orthorhombic Cu₂CdSnTe₂Se₂(010) in Fmm2, CdSnSe₂-terminated, with Cu₂Te₂ beneath by r2SCAN+rVV10 → WF 5.1 eV
orthorhombic Pd₃Te₂(100) in Cmcm, Pd₃Te₂-terminated, with Pd₃Te₂ beneath by DFT-r2SCAN → WF 4.7 eV